O'3-NaNiO2 (space group C2/m), (100) surface, 10.0 Å film
functional: LDA+U
ionisation energy: 6.52 eV